Calculated properties

crystal; symmetry; system; functional; remark; result
CuAu-type In0.5Ga0.5As; -; Re_Ga, net spin 1 μB at charge +1 and 0 μB at charge 0; HSE06 hybrid DFT; -; "configuration-coordinate difference ΔQ between the q = +1 and q = 0 equilibrium geometries 1.17 amu^½ Å; largest single-atom relaxation between charge states +1 and 0 0.03 Å"
(10-10) face of α-quartz SiO2 carrying 7.6 vicinal silanol groups per nm²; -; etch step (*O)3SiF + HF(g) + NH3(g) → (*O)2SiF2 + *OH + NH3(g) (HF breaking the Si-O back bond, with NH3 as the proton's relay), 1.31 nm² cell; r2SCAN+rVV10; "not checked against measurements; the reference surface relaxed to a lower form"; "reaction energy ΔE_r (free reactants → free products) 0.02 eV; reaction energy ΔE at the most favourable site found (isolated reactants to isolated products) -0.42 eV; adsorbed product complex energy with respect to the isolated reactants -0.43 eV"
bare GaAs(110) following fluorine adsorption, 4.4 × 10¹⁴ cm⁻² F added; -; reaction 1/2 F2(g) → F(surface), 1.35 nm² cell; RPBE//r2SCAN+rVV10; "r2SCAN+rVV10 missed its lab check on metals; a rebuilt layer, which a real surface needn't reach"; "ΔE_r averaged over coverage from 0 to this value -3.08 eV; mean ΔE_rxn from 3.0 nm⁻² up to this coverage -2.80 eV"
C40 TaSi2(0001) / 7 atomic planes of Ta-terminated rock-salt TaN(111) / C40 TaSi2(0001) junction; -; listed from the bottom up, matched at 3:7:3 surface cells, strained by up to 0.4%, each crystal's close-packed rows turned from the last one's by 17° then 17°; RPBE; "the same calculation in r2SCAN missed its lab check; an idealized interface"; work of adhesion between the lower TaSi2 and the TaN 4.17 J/m^2
OH⁻-induced splitting of the Si–N bond of the water-solvated silicon nitride cluster Si(OH)3-NHSi(NH2)3; -; 3 further explicit waters, etchant at 1 mol/L, associative path; ωB97M-V/SMD//B3LYP-D4; "this method missed its lab check; ωB97M-V's Si-N barriers are far below those from measured etch rates"; "Gibbs free energy barrier at 25 °C (largest rise from the reactants or any preceding minimum) 54.9 kJ/mol; log10 of the reaction rate per bond in 1/s from the Eyring equation at 25 °C with 1 M etchant 3.2; log_10 of the per-bond second-order Eyring rate constant (M⁻¹ s⁻¹) at 25 °C in the dilute limit 3.2"
mono-F-terminated Ge(110), one F per top-layer Ge; -; etch step H(g) → H (on its neighbour Ge), with the surface's Ge-Ge parted (the first reaction of H• near the Ge-Ge chain bond of (*Ge)(*GeF)2GeF), 1.36 nm² cell; r2SCAN+rVV10; -; d(Ge–H) of the new bond in the product 1.52 Å
Si–N bond scission in SiF3-N(CH3)SiH3, a molecular model of SiCN, via acidic hydrolysis with H3O⁺ in water; -; 3 further explicit waters, etchant at 1 mol/L, associative path; B3LYP-D4/C-PCM; "this method missed its lab check; ωB97M-V's Si-N barriers are far below those from measured etch rates"; Gibbs energy change at 25 °C on going from the structure at the foot of the ωB97M-V barrier to the one at its top 64.9 kJ/mol
first transition state in the aqueous cleavage of the Ti-N bond of Ti(OH)3-NHTi(OH)3 (a cluster model of the oxidised surface of a nitride of Ti) by H3PO4; -; "3 further explicit waters, etchant at 1 mol/L, a path on which the metal first binds the new group; at this point: Ti-O forms"; ωB97M-V/SMD//B3LYP-D4; -; Wiberg index of the developing Ti···O bond 0.07
thermally activated ALD of Ir on the (100) face of iridium by dosing (EtCp)Ir(1,3-CHD) and then H2; -; doses: 10 Pa for 2 s then 100 Pa for 10 s, with 5 s purges, chd: 1,3-cyclohexadiene; a mean-field microkinetic model on optB88-vdW//rev-vdW-DF2 (worse than guessing on published processes); "this model missed its lab check; the model has no sink for the precursor's carbon, so any that stays limits growth; no growth of Ir, with solid C favoured; that may be false, as this functional puts deposition too far uphill"; net growth per cycle (GPC) of Ir at 200 °C 0.00 atoms/nm²
gas-phase dissociation RhCp(vtms)⁺ → RhCp + SiMe3(vinyl)⁺; -; vtms: vinyltrimethylsilane; ωB97M-V//ωB97X-D3(BJ); not checked against measurements; energy change on dissociation at 0 K 4.93 eV
wurtzite GaN; P63mc; Ca on Ga's site, charge 0, spin 1/2, about Cs symmetry, nucleus: Ca with 4 N at 2.20 to 2.26 Å, part of the defect, 2.26 Å from the atom with the most spin; DD-PBE0 on HSE06 geometries; -; "⁴³Ca quadrupolar coupling constant C_Q -3.57 MHz; atomic spin population (Voronoi partitioning) 0.041 electrons"
ZnF2 (101); -; reaction Zn* + 2 F* + 2 HCl(g) → Zn vacancy + ZnCl2(g) + 2 HF(g) at a top Zn atom (originally bonded to 5 F), 1.32 nm² cell; rev-vdW-DF2//r2SCAN+rVV10; r2SCAN+rVV10 missed its lab check on which materials etch; ΔE_rxn per atom removed (overall reaction) 1.78 eV
the gas-phase oxidative addition Rh(C2H4)2(acac) + CH4 → RhH(C2H4)2(acac)(CH3); -; acac: acetylacetonate; PW6B95-D3(BJ)//ωB97X-D3(BJ); "the same calculation in ωB97M-V missed its lab check on transition metals' reaction enthalpies; a species has a lower, rearranged form"; enthalpy of reaction at 298 K 120.3 kJ/mol
H_i close to the Si(111)–Si3N4 boundary; -; 1.3 Å into the amorphous Si3N4 from interface 2, bonded to 1 N at charge +1, bonded to 1 N at charge -1, Fermi level at the VBM of Si, against H2 molecules; r2SCAN meta-GGA; "one site in one model; its rebonding leaves an atom further out short of a bond; the H stays a proton, with its electrons on the stack's own atoms; not converged with the cell's size; not checked against measurements"; E_f (q = -1) 1.33 eV
missing O atom near the interface of an Al2O3 film on Al0.25Ga0.75N(0001); -; 4.8 Å into the amorphous Al2O3 from interface 1, the Ga face, (0001), of Al0.25Ga0.75N against Al2O3, total charge 0, reaction: the O vacancy + H2 → 2 H on its cations; r2SCAN+rVV10; "one path at one site in one model; not checked against measurements"; forward reaction barrier 0.72 eV
amorphous InGaZnO_x (In/Ga/Zn molar ratio 2/3/1); -; O atom (bonded to 2 In and 1 Ga at 1.88 to 2.18 Å), defect-free, quenched sample 3; r2SCAN meta-GGA; "such values missed their lab check; a learned potential made the glass"; "¹⁷O C_Q 3.58 MHz; asymmetry η_Q of the quadrupole coupling tensor 0.71"